Calculated properties

[PBEsol] LaTiO3 [P3m1]: formation enthalpy = -3.0 eV atom⁻¹